Calculated properties

Calculations on Cd2PI [P3m1] with rev-vdW-DF2 yield a calculated Eg of 0.00 eV.